Computed values

MgHg$_{2}$S$_{3}$ [Imm2, #44], indium replacing magnesium / the study of a defect (r²SCAN+rVV10, against HSE06's band edges) / defect formation energy (DFE) with E$_{F}$ at the center of the band gap, under defect-favoring growth conditions: -0.52 eV / defect formation energy at mid-gap on the lowest-energy site under the most favorable growth conditions: -0.52 eV